Q: What does r2SCAN give for an O atom (bonded to 2 In and 2 Zn; 2.73 Å from the defect) at interstitial H (charge -1; as H on metal; nearest metals Zn at 1.6 Å, Zn at 1.8 Å, Ga at 3.0 Å, Zn at 3.4 Å and Zn at 3.4 Å) in non-crystalline InGaZnO4 formed by cooling at 3 kelvin per picosecond (remark: such values missed their lab check; a learned potential made the glass; usually not the lowest form at this charge; includes a lasting rearrangement of the glass)?
A: The oxygen-17 quadrupolar coupling C_Q is 3.51 MHz and the EFG tensor asymmetry is 0.20.